{"formula": "Al₄ZnRh₅", "sg": "P4/mmm", "xc": "DFT-r2SCAN", "electronic DOS at the Fermi energy [per eV per atom]": 0.16}
{"formula": "BiAgTeO₆", "sg": "P3̄1c", "xc": "DFT-r2SCAN", "electronic DOS at the Fermi energy [per eV per atom]": 0.10}
{"formula": "Sn₂IrCa", "sg": "Cmcm", "xc": "DFT-r2SCAN", "electronic DOS at the Fermi energy [per eV per atom]": 0.34}
{"formula": "V₅Si₄", "sg": "P4₁2₁2", "xc": "DFT-r2SCAN", "electronic DOS at the Fermi energy [per eV per atom]": 0.72}
{"formula": "Ge2W9O27", "sg": "Cm", "xc": "r2SCAN+U", "electronic DOS at the Fermi energy [per eV per atom]": 0.12}
{"formula": "Ba2Pd2Pt", "sg": "Immm", "xc": "DFT-r2SCAN", "electronic DOS at the Fermi energy [per eV per atom]": 0.23}
{"formula": "Al₄RhCa", "sg": "Pmma", "xc": "DFT-r2SCAN", "electronic DOS at the Fermi energy [per eV per atom]": 0.25}
{"formula": "PtLa₄PS₂", "sg": "P2/m", "xc": "r2SCAN+rVV10", "electronic DOS at the Fermi energy [per eV per atom]": 0.66}
{"formula": "Ga₂Au₂HfSc", "sg": "P6̄m2", "xc": "DFT-r2SCAN", "electronic DOS at the Fermi energy [per eV per atom]": 0.49}
{"formula": "Ga₄PdRhSc₂", "sg": "Amm2", "xc": "DFT-r2SCAN", "electronic DOS at the Fermi energy [per eV per atom]": 0.51}
{"formula": "Mg₂Sc₆CO", "sg": "Fm3̄m", "xc": "DFT-r2SCAN", "electronic DOS at the Fermi energy [per eV per atom]": 0.77}
{"formula": "NbTa₂Ge₆", "sg": "C222", "xc": "DFT-r2SCAN", "electronic DOS at the Fermi energy [per eV per atom]": 0.42}